DFT results

- SnAu2Y2Ge (P3m1), SL with (m, n) = (2, 2): DFT (PBEsol) (remark: doubtful) density of states within about 0.4 eV of the Fermi level 0.187 states/eV per atom